Q: What does PBEsol give for Zr2Ga3 [Fdd2] (r2SCAN structure, axes c < a < b)?
A: The Fermi velocity averaged over the Fermi surface is 3.93 ×10⁵ m/s.

Q: What does PBEsol give for Chevrel LiMo6Se8 (r2SCAN-optimized geometry)?
A: The Fermi velocity averaged over the Fermi surface is 1.76 ×10⁵ m/s.

Task: estimate the HSE06 result for Hf2CuSi4 [Cmcm, No. 63] (DFT-r2SCAN optimised structure, c0 < a0 < b0).
Answer: Fermi velocity averaged over the Fermi surface 6.97 ×10⁵ m/s

Q: What does r²SCAN give for ZrRhSn [P-62c, No. 190] (r2SCAN-optimized geometry)?
A: The Fermi velocity averaged over the Fermi surface is 2.77 ×10⁵ m/s.

Task: estimate the r²SCAN result for Zr2Rh [I4/mcm] (r2SCAN structure) (remark: the lattice has imaginary phonons at 295 K in one or more functionals).
Answer: Fermi velocity averaged over the Fermi surface 2.92 ×10⁵ m/s

Task: estimate the PBEsol result for SnP [I4mm] (r2SCAN structure).
Answer: Fermi velocity averaged over the Fermi surface 13.5 ×10⁵ m/s

Q: What does r²SCAN + spin-orbit coupling give for Ca2Au2Pb [P4/mbm] (r2SCAN structure)?
A: The Fermi velocity averaged over the Fermi surface is 7.39 ×10⁵ m/s.

Q: What does r²SCAN give for ScAu [Pm-3m, No. 221] (r2SCAN-optimized geometry) (remark: the lattice has imaginary phonons at 295 K in one or more functionals)?
A: The Fermi velocity averaged over the Fermi surface is 6.88 ×10⁵ m/s.

Task: estimate the LAK result for Ta3Ru5B2 [P4/mbm] (r2SCAN structure).
Answer: Fermi velocity averaged over the Fermi surface 5.90 ×10⁵ m/s

Q: What does r²SCAN give for calcium diantimonide (CaSb2) [P21/m, No. 11] (crystal structure from r2SCAN, cell edges b, a, c in order of increasing length) (remark: without dispersion, so weakly bound layers or chains may lie too far apart)?
A: The Fermi velocity averaged over the Fermi surface is 5.50 ×10⁵ m/s.

Task: estimate the HSE06 result for Zr2Al4C5 [R-3m] (r2SCAN structure).
Answer: Fermi velocity averaged over the Fermi surface 4.36 ×10⁵ m/s

Q: What does LAK give for RbTe6 [C2/c, No. 15] (crystal structure from r2SCAN, cell edges b, a, c in order of increasing length) (remark: without dispersion, so weakly bound layers or chains may lie too far apart)?
A: The Fermi velocity averaged over the Fermi surface is 13.8 ×10⁵ m/s.

Q: What does LAK give for alpha-titanium aluminum carbide 312 (r2SCAN-optimized geometry)?
A: The Fermi velocity averaged over the Fermi surface is 4.65 ×10⁵ m/s.

Q: What does HSE06 give for LaNi2B2C [I4/mmm] (r2SCAN structure)?
A: The Fermi velocity averaged over the Fermi surface is 6.95 ×10⁵ m/s.

Task: estimate the r²SCAN + spin-orbit coupling result for LiSnS2 [R-3m] (r2SCAN structure) (remark: the lattice has imaginary phonons at 295 K in one or more functionals).
Answer: Fermi velocity averaged over the Fermi surface 5.19 ×10⁵ m/s

Task: estimate the HSE06 result for YNiSn [Pnma, No. 62] (crystal structure from r2SCAN, cell edges b, a, c in order of increasing length).
Answer: Fermi velocity averaged over the Fermi surface 5.66 ×10⁵ m/s

Task: estimate the PBEsol result for Na2HgPb [Cmcm, No. 63] (r2SCAN-optimized geometry, lattice parameters a > b > c).
Answer: Fermi velocity averaged over the Fermi surface 5.76 ×10⁵ m/s

Q: What does PBEsol give for CsCl-type RhGa (r2SCAN-optimized geometry)?
A: The Fermi velocity averaged over the Fermi surface is 7.83 ×10⁵ m/s.

Q: What does PBEsol give for LuB2C2 [P4/mbm, No. 127] (r2SCAN-optimized geometry)?
A: The Fermi velocity averaged over the Fermi surface is 8.49 ×10⁵ m/s.

Q: What does PBEsol give for L12 Zr3Al (r2SCAN-optimized geometry)?
A: The Fermi velocity averaged over the Fermi surface is 4.07 ×10⁵ m/s.

Task: estimate the PBEsol result for La2NiGa10 [I4/mmm, No. 139] (r2SCAN-optimized geometry).
Answer: Fermi velocity averaged over the Fermi surface 6.54 ×10⁵ m/s

Q: What does HSE06 give for CaCd2 [Imma, No. 74] (r2SCAN-relaxed structure, a < b < c)?
A: The Fermi velocity averaged over the Fermi surface is 8.20 ×10⁵ m/s.

Task: estimate the LAK result for Mg2Ga5 [I4/mmm, No. 139] (r2SCAN-optimized geometry).
Answer: Fermi velocity averaged over the Fermi surface 9.84 ×10⁵ m/s

Q: What does PBEsol give for hexagonal ditantalum nitride [P-31m, No. 162] (r2SCAN-optimized geometry)?
A: The Fermi velocity averaged over the Fermi surface is 5.21 ×10⁵ m/s.